Simulation summary

## P₄SSc₆Se in No. 5
DFT (r2SCAN) results
average nearest-neighbor distance at the 6-coordinate P site: 2.644 angstrom

## PSe₃Sn₂Te in No. 5
DFT (r2SCAN) results
average nearest-neighbor distance at the 6-coordinate P site: 2.818 angstrom

## Ga2P2Se3Te3 in P2/m
r2SCAN+D3(BJ) results
average nearest-neighbor distance at the 6-coordinate P site: 2.678 angstrom